Calculated properties

NaLiCdSnTe4 (I-4)
functional: PET-MAD-S 1.6+D3(BJ) (machine-learned potential)
remark: doubtful: the cell and its end members may not have kept one structure
excess enthalpy over a mechanical mixture of I-4 Na2CdSnTe4 and I-4 Li2CdSnTe4: -1.735 meV atom⁻¹